Computed values

formula & space group & system & functional & remark & result \\
\hline
Al4Zr2C5 & R-3m & - & GGA-PBEsol & - & lattice constant a 3.331 Å; lattice constant c 40.83 Å \\
MnCo4Ni4 & - & (100) film, about 11 Å thick (on the ordered crystal's own axes) & vdW-DF2 & - & net magnetic moment 1.3 μB/atom \\
Pb3Sn2Se4Te (11-20) surface & R3m & 8.6-Å-thick slab & r²SCAN+rVV10 & - & ionization energy 4.7 eV \\
CsAuSe3 & C2/c & (100) surface, 9.1 Å film & HSE & - & mean distance to the nearest neighbour 2.643 Å; distance between the film's outermost nuclei 7.513 Å; shortest distance between two atoms 2.357 Å \\
TaMoS2Se2 & P3m1 & iodine substituting for selenium (site 1 of 4), on 1 of 12 sublattice sites & r²SCAN+D3(BJ) & - & lattice constant a 3.324 Å; lattice constant c 25.15 Å; mean distance from the doped site to its 3 nearest neighbours 2.761 Å; change in volume per atom 0.445 % \\
ZrAg2In & P4mm & neutral In-on-Zr antisite, 32-atom cell & GGA-PBEsol & - & density of states within about 0.4 eV of the Fermi level 0.518 states/eV per atom \\
La2NiGa6 & Fm-3m & - & v2-sregTM & - & density of states within about 0.2 eV of the Fermi level 0.317 states/eV per atom \\
W4Se3Te5 & P3m1 & arsenic substituting for tellurium (site 3 of 5), on 1 of 15 sublattice sites & DD-RSH-CAM & doubtful & computed widest gap near the Fermi level 0.829 eV; net spin moment of the cell 0.500 μB; largest spin moment on one atom 0.096 μB \\